compound, space group, case, functional, remark, result
2H-aluminum nitride, -, "Ca–Hf complex (CaAl–HfAl), charge 0, atom: N with 2 Al at 1.85 Å, 1 Hf at 1.98 Å and 1 Ca at 2.23 Å, 2.0 Å from the defect", DFT-r2SCAN, -, Bader charge of N (ground state) -2.05 e; change in the Bader charge of N (from the perfect crystal) 0.35 e
gaseous BBr2(SH), -, name: dibromo(sulfanyl)borane, binary-encounter-Bethe (BEB) theory on G0W0 levels//ωB97X-D3(BJ), not checked against measurements, "electron-impact ionization rate coefficient (Maxwellian electrons, kT = 2 eV) 4e-16 m³/s; electron-impact ionization rate coefficient (Maxwellian electrons, kT = 3 eV) 3.4e-15 m³/s; electron-impact ionization rate coefficient (Maxwellian electrons, kT = 5 eV) 2.2e-14 m³/s; electron-impact ionization rate coefficient (Maxwellian electrons, kT = 10 eV) 1.1e-13 m³/s"
exchange reaction TaHF4(g) + SiH4(g) → TaH2F3(g) + SiH3F(g), -, -, ωB97M-V//ωB97X-D3(BJ), not checked against measurements, "activation enthalpy at 298 K (from separated reactants, singlet path) 78.8 kJ/mol"
InAl3As4 (indium aluminum arsenide), P-43m, "substitutional Ti on the In site (TiIn), an ordered alloy", DD-RSH-CAM, this method missed its lab check on levels, zero phonon line (hole capture at charge -1) 1.52 eV; relaxation energy (hole capture at charge -1) 0.15 eV; mean phonon energy (hole capture at charge -1) 35 meV; lower bound on the Huang Rhys factor (hole capture at charge -1) 4.3; classical barrier to nonradiative capture (hole capture at charge -1) 3.13 eV; emission peak if radiative (hole capture at charge -1) 1.37 eV